## full-Heusler MnRu2Sb, Cr incorporated on the Mn sublattice (Cr_Mn), 1 out of 8
HSE06 results
density of states N(E) averaged over approximately EF ± 0.4 eV: 0.271 states/eV per atom
spin polarization near the Fermi level: 66.17 %
total magnetic moment per cell: 32.23 μ_B
highest spin moment of any atom: 4.154 μ_B

## PdNi4, (100) film, about 7 Å thick ({211} on the underlying cubic axes), with Co for the outermost Ni
WC results
computed bandgap energy: 0.0 eV

## Al4As3Sb (Amm2), neutral missing Sb atom (v_Sb), 48 atoms per supercell, pure elements as reference
optB88-vdW results
remark: doubtful: it includes the strain energy of another functional's geometry
defect formation energy: 2.3 eV

## GaAl5P5As (Pm)
r2SCAN results
a: 6.744 Å
unit-cell parameter b: 3.894 Å
length of lattice vector c: 9.539 Å